DFT results

Calculations on a pair of neutral Hf and Au atoms in vacuum (most stable electronic state found) with scalar-relativistic r2SCAN yield an energy difference ΔE between the second-lowest and lowest electronic configurations found at a separation of 1.1 Å of 0.19 eV, an energy difference ΔE between the second-lowest and lowest electronic configurations found at a separation of 1.2 Å of 0.21 eV, an energy difference ΔE between the second-lowest and lowest electronic configurations found at a separation of 1.3 Å of 0.08 eV, an energy difference ΔE between the second-lowest and lowest electronic configurations found at a separation of 1.4 Å of 0.02 eV, an energy difference ΔE between the second-lowest and lowest electronic configurations found at a separation of 1.5 Å of 0.01 eV and an energy difference ΔE between the second-lowest and lowest electronic configurations found at a separation of 1.8 Å of 0.22 eV.
Calculations on an O atom (bonded to 2 In, 1 Ga and 1 Zn; 3.69 Å from the defect) at an O vacancy holding one H (charge +1; as H on metal; the missing O was bonded to 2 In and 1 Ga; nearest metals Ga at 1.8 Å, In at 2.2 Å, In at 3.0 Å, Ga at 3.7 Å and Ga at 3.7 Å) in amorphous InGaZnO4 with r2SCAN meta-GGA (remark: such values missed their lab check; a learned potential made the glass) yield a C_Q(¹⁷O) of 2.96 MHz and an EFG asymmetry parameter η of 0.80.
With HSE06 on r2SCAN geometries, we obtain for an O atom (bonded to 2 In and 2 Zn; 3.99 Å from the defect) at an O vacancy holding one H (charge +1; as H on metal; the missing O was bonded to 1 In and 3 Zn; nearest metals Zn at 1.6 Å, Zn at 2.3 Å, In at 2.3 Å, Zn at 2.9 Å and Zn at 3.6 Å) in indium zinc oxide (amorphous, 1 In per 2 Zn) (remark: such values missed their lab check; a learned potential made the glass; includes a lasting rearrangement of the glass) a C_Q(¹⁷O) of 4.11 MHz.
With PBEsol on r2SCAN+rVV10 geometries, we obtain for a freestanding (111)-oriented monoclinic HfO₂ (P21/c) thin film with a thickness of 5 cation layers (H₂O coverage of 6 per 49 Å² on each side) (remark: not checked against measurements; some molecules are loosely bound and turn easily; sensitive to the arrangement of H) an abs(E_vac(top face) − E_vac(bottom face)) of 0.01 eV.